First-principles data

r2SCAN-D4//ωB97X-D3(BJ) predicts that gaseous B(NH2)3 (name: triaminoborane) (remark: this method's mean absolute error is over its lab check's limit) has an ionization energy without geometry relaxation of 8.62 eV. optB88-vdW//rev-vdW-DF2 gives cyclo[CCHCHCHCH] adsorbed on Al-terminated θ-CuAl2(001) (remark: the same calculation in rev-vdW-DF2 missed its lab check) a formation energy ΔE_f with respect to gaseous CH4 and H2 of 5.01 eV.